Computed values

At the HSE06 level, Pb substituting for Cd in chalcopyrite CdSnP2 (space group I-42d) (1 in 8) (remark: doubtful: it includes the strain energy of another functional's geometry) shows a substitution energy of 1.8 eV.